LiCu2VS4 in P-42m, temperature: 300; DFT (r2SCAN); highest principal lattice thermal conductivity (LTC) at room temperature from an r2SCAN phonon BTE calculation 10.09 W/(m·K); direction-averaged phonon thermal conductivity of the isotopically pure crystal at room temperature from the Boltzmann transport equation with r2SCAN 8.08 W/(m·K); four-phonon scattering fraction for heat-carrying modes at room temperature from the Boltzmann transport equation with r2SCAN 15.3 %; phonon mean free path at which the normalized cumulative κ$_{L}$ reaches 0.5 (BTE with r2SCAN, T = 300 K) 77.6 nm; r2SCAN phonon thermal conductivity in the a direction at room temperature from Boltzmann transport theory 10.09 W/(m·K); BTE-calculated b-direction phonon thermal conductivity κ$_{ph}$ at room temperature in r2SCAN 10.09 W/(m·K)
Na4 O3 Zn1 (11-1) in Cc; DFT (r2SCAN) (remark: may be polar); surface energy σ 0.7 J m-2